compound  symmetry  case  theory  remark  Sharvin conductance per unit width [G₀/nm]  ballistic electrical conductance divided by cross-section area [×10¹⁵ S/m²]  ratio of ballistic conductance per cross-sectional area to that of the bulk  conductivity relative to bulk at the same constant relaxation time
Ru<sub>2</sub>Al<sub>3</sub>  I4/mmm  freestanding 0.71 nm thick membrane with (001) surface orientation, made, 5 atomic layers, both faces Al-terminated and cut 1.26 Å above the next Ru layer, 300 K, current along [010]  PBEsol + non-self-consistent spin-orbit coupling on rescaled r2SCAN geometries  not checked against measurements  4.55  0.494  1.01  1.20
PdSi  Pnma  free-standing 1.38 nm thick (010) film, 8 atomic layers, 300 K, current along [100]  RPBE on rescaled r2SCAN geometries  not checked against measurements  8.44  0.469  0.807  0.507